Calculated properties

| Compound | System | Functional | Remark | Result |
|---|---|---|---|---|
| Si-O bond cleavage in the Si(OH)3-OC(O)CH3 cluster model of deposited SiO2 by the HF2⁻ anion in aqueous solution | with 3 extra explicit water molecules and 1 M etchant, via an associative route | PBE0-D3(BJ)/SMD//B3LYP-D4 | this method missed its lab check; the change with temperature is unreliable | log10(k_Eyring/s⁻¹) per bond at 80 °C with 1 mol/L etchant 6.5 |
| clean m-HfO2(001) | C atom (bonded to 3 C, and to Hf of the surface) of intact adsorbed Ru(EtCp)2, coverage 0.95 × 10¹⁴ cm⁻² | HSE06 ΔSCF on r²SCAN+rVV10 geometries | its lab check passed, but had no case like this; the surface is metastable, as it has a lower form; partly dissociated, with a bond stretched by over 18%; a bond of the surface opens; less sure, as electrons probably drifted into a level that the hole pulls down | C 1s core ionization energy (relative to the vacuum level of the surface with no adsorbate, calibrated using one experimental peak) 289.96 eV |